DFT results

Within r2SCAN+rVV10, AgCu<sub>3</sub>In<sub>4</sub>Te<sub>8</sub> (space group P1) is found to have an elongation of the equilibrium shape of 1.13, a share of the equilibrium shape on its main form of face of 16 % and a sphericity of the equilibrium shape of 0.924.
A neutral O-site vacancy (v<sub>O</sub>) in alpha-O<sub>7</sub>V<sub>2</sub>Zn<sub>2</sub> (space group C2/c) was studied in r2SCAN, where its change of the net moment by a vacancy equals 2 μB.
Within r2SCAN, the Hf<sub>3</sub>NSn (011) surface (space group Cmcm) is found to have a surface energy of 1.8 J/m².
Ho<sub>3</sub>Ni<sub>2</sub>Sn<sub>3</sub> (space group Cmcm) was studied in r2SCAN, where its energy of formation equals -0.7 eV per atom.
Within r2SCAN, Hf3Ni7Si4 (space group C2/m) is found to have an elongation of the equilibrium shape of 1, a flatness of the equilibrium shape of 1.03, a share of the equilibrium shape on its main form of face of 29.3 %, a mean surface energy of the equilibrium shape of 2.18 J/m², a formation energy of a 5 nm particle of -0.524 eV per atom and a sphericity of the equilibrium shape of 0.94.
Within the study of a defect (r2SCAN, against HSE06's band edges), a Na dopant on a Cd site (NaCd) in Cd<sub>4</sub>OS<sub>3</sub> (space group Pmn2<sub>1</sub>) is found to have a defect's formation energy in mid-gap, under the growth that favours it of 1.61 eV.
Ag<sub>3</sub>Ca<sub>3</sub>P<sub>2</sub>Si (space group P-62m) was studied in r2SCAN, where its net moment equals 0.0 μB per atom.
Within r2SCAN, CeRu2Ge2 (space group I4/mmm) is found to have an energy of formation of -0.7 eV per atom.
BaCa<sub>2</sub>In<sub>6</sub>O<sub>12</sub> (space group P-6) was studied in HSE06, where its volume equals 13 Å³ per atom.
Hf<sub>2</sub>Mn<sub>3</sub>Ta (space group P6<sub>3</sub>/mmc) was studied in r2SCAN, where its mean energy of a set of vacancies equals 2.81 eV.
Within RPBE, the MoNTa (001) surface (space group P4/nmm) is found to have an adsorption energy of H by RPBE of -0.28 eV, an adsorption energy of OH by RPBE of -0.868 eV and an adsorption energy of H less that of OH by RPBE of 0.59 eV.
Within HSE06, MgV2O6 (space group C2/m) is found to have a theoretical least direct gap of 4.46 eV, a density of 3.10 g/cm³ and an energy above competing phases of 22 meV/atom.
As<sub>6</sub>BiK<sub>3</sub>Se<sub>12</sub> (space group P-3) was studied in r2SCAN+rVV10, where its net moment equals 0.0 μB per atom.
CsFeCl4 (space group Pnma) was studied in r2SCAN+U+rVV10, where its bulk modulus equals 13 GPa.
S<sub>3</sub>SbSc (space group P2<sub>1</sub>/m) was studied in an optimally tuned hybrid (PBE-based), where its tuned share of exact exchange at short range equals 26.8 % and its spread of the Wannier function that it's tuned on equals 2.15 Å².
Within r2SCAN, AsHfMn (space group Pnma) is found to have a bulk modulus of 134 GPa.